{"compound": "HfZr2Rh3", "space_group": "Immm", "method": "DFT (r2SCAN)", "unit-cell parameter a [angstrom]": 3.256, "cell parameter along the b axis [angstrom]": 4.372, "lattice parameter c [angstrom]": 15.07, "crystal density [g/cm^3]": 10.37, "average distance from each atom to its closest neighbor [angstrom]": 2.719, "min. internuclear distance [angstrom]": 2.705}
{"compound": "trigonal In2Ag3Au3 (11-20) surface", "space_group": "P3m1", "system": "5.9-Å-thick slab", "method": "DFT-PBEsol", "surface energy per unit area [J/m^2]": 0.8}
{"compound": "trigonal Mo4TaCN4", "space_group": "P3m1", "system": "neutral Ta_Mo (site 1 of 4), 40-site supercell", "method": "WC", "electronic density of states near the Fermi level (within about 0.4 eV) [states/eV per atom]": 0.382}
{"compound": "CrCo2Ge", "space_group": "Fm-3m", "system": "(110) surface, 8.0 Å film", "method": "DFT-PBEsol", "average distance from each atom to its closest neighbor [angstrom]": 2.367, "slab thickness between the outermost nuclei [angstrom]": 6.168, "min. internuclear distance [angstrom]": 2.273}
{"compound": "BiRu2Sc", "system": "(110)-oriented film, ~9 Å thick, outermost Ru replaced by Os", "method": "optPBE-vdW", "electronic density of states near the Fermi level (within about 0.2 eV) [states/eV per atom]": 0.824}
{"compound": "AgPdCaSi2", "system": "(100)-oriented film, ≈10-Å-thick layer", "method": "hybrid DFT (HSE06)", "electronic density of states near the Fermi level (within about 0.2 eV) [states/eV per atom]": 0.401}
{"compound": "ZrIrPtZn", "space_group": "I-4m2", "system": "Nb substituting for Zr, 1 in 8", "method": "DFT (r2SCAN)", "substitution energy E_sub [eV]": 1.0}
{"compound": "monoclinic Au3BaSi", "space_group": "P21/m", "system": "As_Si, 1-in-6 replacement", "method": "hybrid DFT (HSE06)", "substitution energy E_sub [eV]": 0.1}
{"compound": "tetragonal PtBaN", "space_group": "P42/mmc", "system": "Pb_Pt, 1-in-8 replacement", "method": "WC", "substitution energy E_sub [eV]": 3.0}
{"compound": "orthorhombic VTaSi (001) surface", "space_group": "Pnma", "system": "7.8-Å-thick slab", "method": "r²SCAN+SOC", "workfunction [eV]": 4.4}
{"compound": "chalcopyrite-type zinc germanium diphosphide", "system": "Te_Ge, 1-in-8 replacement", "method": "hybrid DFT (HSE06)", "remark": "doubtful: it includes the strain energy of another functional's geometry", "substitution energy E_sub [eV]": 3.2}
{"compound": "tetragonal CuAgSrGe2", "space_group": "I-4m2", "system": "neutral V_Sr, 25-atom supercell, elemental reference states", "method": "PET-OMat-S (machine-learned potential)", "ΔEf [eV]": 3.3}